Simulation summary

Q: What does PBEsol give for tetragonal NiPtFeMn (P4mm)?
A: The DOS within ~0.4 eV of E_F is 0.915 states/eV per atom and the maximum site-projected spin moment is 3.052 μ_B.

Q: What does HSE06@PBE give for a sheet of InSbTe3 (remark: doubtful)?
A: The CBM depth below vacuum is 4.32 eV.

Q: What does LDA give for tetragonal MnPt (P4/mmm)?
A: The magnetic moment is 0.00 μ_B/atom.

Q: What does PBEsol give for monoclinic Si5GeN8 (Cc) (+4.5% shear strain between [001] and [010])?
A: The theoretical E_gap is 4.05 eV.